Calculations on MgAuBi (P63/mmc) with PET-OMAD-S (machine-learned potential) yield an elastic modulus C11 of 53.87 GPa, an elastic modulus C12 of 130.8 GPa, an elastic modulus C13 of 47.33 GPa, an elastic modulus C33 of 132.2 GPa and an elastic modulus C44 of 5.86 GPa.
With GGA-PBEsol, we obtain for Mn2CoZn (F-43m) (remark: not the ground state) an elastic modulus C11 of 130.2 GPa, an elastic modulus C12 of 130.0 GPa, an elastic modulus C44 of 117.4 GPa and a maximum local spin moment of 3.058 μB.
Calculations on V4HfSiN2 (P-6m2) with GGA-PBEsol (remark: doubtful: the cell is unstable against strain in DFT) yield an elastic modulus C11 of 316.7 GPa, an elastic modulus C12 of 132.7 GPa, an elastic modulus C13 of 139.1 GPa, an elastic modulus C33 of 344.8 GPa and an elastic modulus C44 of -26.70 GPa.
With HSE, we obtain for titanium(IV) carbide (P-6m2) (remark: doubtful: the cell is unstable against strain in DFT) an elastic modulus C11 of 412.5 GPa, an elastic modulus C12 of 96.62 GPa, an elastic modulus C13 of 167.5 GPa, an elastic modulus C33 of 485.9 GPa and an elastic modulus C44 of -108.9 GPa.
Calculations on Ba2TlSbO6 (R-3) with AM05 (remark: doubtful: the cell is unstable against strain in DFT) yield an elastic modulus C11 of 153.1 GPa, an elastic modulus C12 of 130.2 GPa, an elastic modulus C13 of 78.98 GPa, an elastic modulus C33 of 195.0 GPa and an elastic modulus C44 of 22.63 GPa.
With r²SCAN, we obtain for MnCo3 (P-6m2) (remark: doubtful) an elastic modulus C11 of -210.0 GPa, an elastic modulus C12 of 626.4 GPa, an elastic modulus C13 of 109.0 GPa, an elastic modulus C33 of 322.1 GPa, an elastic modulus C44 of 7.91 GPa and an orbital moment m_orb of the most strongly magnetic element of 0.093 μB.
Calculations on Ge2HgS2Te (P-3m1) with MACE-MPA-0 (machine-learned potential) yield an elastic modulus C11 of -60.62 GPa, an elastic modulus C12 of 192.9 GPa, an elastic modulus C13 of 50.21 GPa, an elastic modulus C33 of 77.33 GPa and an elastic modulus C44 of -861.7 GPa.
Calculations on AuZn2Sn (P4/mmm) (on the lattice of AuZn2Ag) with PET-MAD-S 1.6 (machine-learned potential) yield an elastic modulus C11 of 157.2 GPa, an elastic modulus C12 of 180.8 GPa, an elastic modulus C13 of 145.6 GPa, an elastic modulus C33 of 124.8 GPa and an elastic modulus C44 of 4.84 GPa.
Calculations on BaLa2Nb2O9 (I4/mmm) with MACE-MPA-0+D3(BJ) (machine-learned potential) yield an elastic modulus C11 of 294.1 GPa, an elastic modulus C12 of 72.37 GPa, an elastic modulus C13 of 78.56 GPa, an elastic modulus C33 of 128.0 GPa and an elastic modulus C44 of -49.98 GPa.
Calculations on BaTiIrGa (F-43m) with PET-OMAD-S (machine-learned potential) yield an elastic modulus C11 of 126.7 GPa, an elastic modulus C12 of 88.49 GPa and an elastic modulus C44 of -22.85 GPa.
Calculations on CoAg6 (R-3m) with EAM (force field) yield an elastic modulus C11 of 147.0 GPa, an elastic modulus C12 of 82.87 GPa, an elastic modulus C13 of 61.41 GPa, an elastic modulus C33 of 168.5 GPa and an elastic modulus C44 of 10.28 GPa.
Calculations on Pt7Ag (Fm-3m) with GFN1-xTB (tight binding) yield an elastic modulus C11 of 193.7 GPa, an elastic modulus C12 of 182.8 GPa and an elastic modulus C44 of -3.95 GPa.
With EAM (force field), we obtain for Au2Mg (P63/mmc) an elastic modulus C11 of 43.01 GPa, an elastic modulus C12 of 252.3 GPa, an elastic modulus C13 of 61.52 GPa, an elastic modulus C33 of 233.1 GPa and an elastic modulus C44 of 0.58 GPa.
With PET-OMat-S (machine-learned potential), we obtain for Sc4Ru (I4/m) an elastic modulus C11 of 76.06 GPa, an elastic modulus C12 of 55.13 GPa, an elastic modulus C13 of 47.74 GPa, an elastic modulus C33 of 136.2 GPa and an elastic modulus C44 of 31.02 GPa.
Calculations on Nb3CrAl2Ge2 (P3m1) with PET-OMat-S (machine-learned potential) (remark: not the ground state) yield an elastic modulus C11 of 152.4 GPa, an elastic modulus C12 of 153.3 GPa, an elastic modulus C13 of 80.28 GPa, an elastic modulus C33 of 282.2 GPa and an elastic modulus C44 of 29.17 GPa.
With GGA-PBEsol, we obtain for body-centered cubic lanthanum metal (remark: doubtful: the cell is unstable against strain in DFT) an elastic modulus C11 of -14.79 GPa, an elastic modulus C12 of 50.59 GPa and an elastic modulus C44 of 5.25 GPa. Experiment gives it a C44 of 10 GPa (bcc, bcc phase, stabilised by temperature).
With PET-OMat-S (machine-learned potential), we obtain for NaBSe2 (I-42d) (in the unit cell of AgBSe2) an elastic modulus C11 of 110.5 GPa, an elastic modulus C12 of 66.52 GPa, an elastic modulus C13 of 53.92 GPa, an elastic modulus C33 of 64.05 GPa and an elastic modulus C44 of 4.59 GPa.
With PET-OMat-S (machine-learned potential), we obtain for Nb3Pb2 (P4/mbm) an elastic modulus C11 of -602.2 GPa, an elastic modulus C12 of 885.3 GPa, an elastic modulus C13 of 99.91 GPa, an elastic modulus C33 of 154.9 GPa and an elastic modulus C44 of 75.87 GPa.
With MACE-MPA-0 (machine-learned potential), we obtain for LaNi4Sb2 (R-3m) an elastic modulus C11 of 173.0 GPa, an elastic modulus C12 of 78.73 GPa, an elastic modulus C13 of 70.86 GPa, an elastic modulus C33 of 142.3 GPa and an elastic modulus C44 of 23.02 GPa.
With GGA-PBEsol, we obtain for Re3Ge (I4/mmm) (remark: doubtful: the cell is unstable against strain in DFT) an elastic modulus C11 of 299.8 GPa, an elastic modulus C12 of 366.9 GPa, an elastic modulus C13 of 284.9 GPa, an elastic modulus C33 of 367.7 GPa and an elastic modulus C44 of 78.24 GPa.
Calculations on Mn3Ga (Pm-3m) with GGA-PBEsol (remark: doubtful: the cell is unstable against strain in DFT) yield an elastic modulus C11 of 182.5 GPa, an elastic modulus C12 of 209.4 GPa and an elastic modulus C44 of 127.0 GPa.
With GGA-PBEsol, we obtain for Pt3Sn (Fm-3m) (remark: doubtful: the cell is unstable against strain in DFT) an elastic modulus C11 of 198.6 GPa, an elastic modulus C12 of 234.9 GPa and an elastic modulus C44 of 77.90 GPa.
Calculations on K2GeI6 (I4/m) with GGA-PBEsol (remark: doubtful: the cell is unstable against strain in DFT) yield an elastic modulus C11 of 16.48 GPa, an elastic modulus C12 of 19.81 GPa, an elastic modulus C13 of 11.23 GPa, an elastic modulus C33 of 21.20 GPa and an elastic modulus C44 of 4.62 GPa.
With r2SCAN+rVV10, we obtain for RePtS3Se (P3m1) (remark: doubtful: the cell is unstable against strain in DFT) an elastic modulus C11 of 86.34 GPa, an elastic modulus C12 of 98.17 GPa, an elastic modulus C13 of 23.64 GPa, an elastic modulus C33 of 32.73 GPa and an elastic modulus C44 of 21.40 GPa.